Calculated properties

GeC$_{7}$ (P$\bar{4}$3m) was studied in r2SCAN meta-GGA, where its mixing enthalpy (reference states: Ge and C, both in space group Fd$\bar{3}$m) equals 730.9 meV/atom.